First-principles data

Within RPBE//r2SCAN+rVV10, the reaction MoOF3* + H2 → MoHF3(OH)* on TiN(111) with a full layer of O in the places of the next N, and H on one O in three, carrying the product of O-H* + MoOF4 → O-MoOF3* + HF (lateral cell area: 0.93 nm²) (remark: not checked against measurements) is found to have an activation barrier (from the adsorbed state) of 1.89 eV, a transition-state energy (relative to the separated reactants) of 1.87 eV and a reaction energy (from the separated reactants to the adsorbed products, with the surface annealed) of 1.06 eV. The reaction [C6H6N]* + MoCp2H2 → H* + [C6H6N]MoH(C5H5)2* (MoCp2H2 = bis(cyclopentadienyl)dihydridomolybdenum) at a full inhibitor layer of aniline (bound by aniline → C6H6N* + ½ H2; 2.7 per nm²) on bare W(110) (1.48 nm² cell) was studied in r2SCAN+rVV10 (remark: not checked against measurements; from a constrained structure, not a true saddle; the true top may be higher), where its transition-state energy (relative to the separated reactants) equals 0.85 eV and its activation barrier (from the adsorbed state) equals 1.76 eV.